Computed values

DD-PBE0 on HSE06 geometries run on indium gallium zinc oxide (space group P2/m), Se_O, Ga and Zn ordered in rows, charge +1, spin 1/2, on the O site with 2 Ga and 2 Zn at a mean 2.03 Å, about Cs symmetry, nucleus: Zn with 4 O at 1.90 to 2.03 Å and 1 Se at 2.51 Å, 2.51 Å from the atom with the most spin (remark: this charge is never the stable one; the isotropic part lacks core polarization) finished: a_iso(⁶⁷Zn) = -23.8 MHz, axial hyperfine parameter b(⁶⁷Zn) (where A∥ = a + 2b) = 5.34 MHz
r2SCAN on HSE06 geometries run on wurtzite zinc monoxide, F_O–Cu_Zn complex, charge +1, spin 1/2, about Cs symmetry, nucleus: Zn with 4 O at 1.96 to 1.97 Å, 3.32 Å from the atom with the most spin, mean of 2 alike (remark: the isotropic part lacks core polarization) finished: a_iso(⁶⁷Zn) = -1.96 MHz, axial hyperfine parameter b(⁶⁷Zn) (where A∥ = a + 2b) = 0.37 MHz